According to PW91, tetragonal ordered Zr₀.₅Ti₀.₅N (P4/mmm) (+1% (110) biaxial strain) has a density of states within about 0.2 eV of the Fermi level of 0.422 states/eV per atom and a mean Fermi velocity of 7.208 10⁵ m/s.